Computed values

* C6H2F4O2 (space group P2_1/c), +2% (010) biaxial strain: MS1 (remark: doubtful) hole mass (harmonic mean over directions) 8.208 m_e